First-principles data

Crystal & Space group & System & Functional & Remark & Result \\
\hline
Ti4CrMoNi2 & P4/mmm & - & DFT (r2SCAN) & doubtful: the cells may be in different spin or electronic states, so their differences needn't come from the stated change & elastic tensor component C$_{33}$ 286.8 GPa; elastic tensor component C$_{44}$ 48.23 GPa \\
Ag$_2$Co$_2$In$_3$Sb$_3$ & P3m1 & - & DFT (r2SCAN) & - & elastic tensor component C$_{33}$ 88.03 GPa; elastic tensor component C$_{44}$ 31.88 GPa; Hill-averaged Poisson ratio 0.357; speed of sound (longitudinal, polycrystalline) 3.619 km s⁻¹; polycrystalline shear wave velocity 1.708 km s⁻¹; Debye temperature from elastic constants 206.6 K \\
Sc2FeAl4Ge2 & I4/mmm & - & DFT (PBEsol) & - & elastic tensor component C$_{33}$ 200.5 GPa; elastic tensor component C$_{44}$ 49.61 GPa; Hill-averaged Poisson ratio 0.260; speed of sound (longitudinal, polycrystalline) 6.372 km s⁻¹; polycrystalline shear wave velocity 3.631 km s⁻¹; Debye temperature from elastic constants 470.2 K \\
W3Mo3Ni2 & P4mm & - & DFT (r2SCAN) & - & elastic tensor component C$_{33}$ 313.9 GPa; elastic tensor component C$_{44}$ 148.0 GPa; Hill-averaged Poisson ratio 0.368 \\
TlYbS2 & P63/mmc & on the lattice of CsYbS2 & DFT (r2SCAN) & - & elastic tensor component C$_{33}$ 62.23 GPa; elastic tensor component C$_{44}$ 9.12 GPa; Hill-averaged Poisson ratio 0.252; speed of sound (longitudinal, polycrystalline) 2.893 km s⁻¹; polycrystalline shear wave velocity 1.667 km s⁻¹; Debye temperature from elastic constants 181.7 K \\
AlCoNiTi & P4$_2$22 & - & DFT (r2SCAN) & - & elastic tensor component C$_{33}$ 219.6 GPa; elastic tensor component C$_{44}$ 106.5 GPa; Hill-averaged Poisson ratio 0.352; speed of sound (longitudinal, polycrystalline) 6.410 km s⁻¹; polycrystalline shear wave velocity 3.064 km s⁻¹; Debye temperature from elastic constants 443.8 K \\
Pt$_7$Ru$_2$ & P-31m & - & DFT (r2SCAN) & - & elastic tensor component C$_{33}$ 451.2 GPa; elastic tensor component C$_{44}$ 97.13 GPa; Hill-averaged Poisson ratio 0.349; speed of sound (longitudinal, polycrystalline) 4.608 km s⁻¹; polycrystalline shear wave velocity 2.219 km s⁻¹; Debye temperature from elastic constants 301.9 K \\
GeRe$_8$ & I4/mmm & - & DFT (PBEsol) & - & elastic tensor component C$_{33}$ 466.9 GPa; elastic tensor component C$_{44}$ 181.2 GPa; Hill-averaged Poisson ratio 0.341; speed of sound (longitudinal, polycrystalline) 4.854 km s⁻¹; polycrystalline shear wave velocity 2.383 km s⁻¹; Debye temperature from elastic constants 325.4 K \\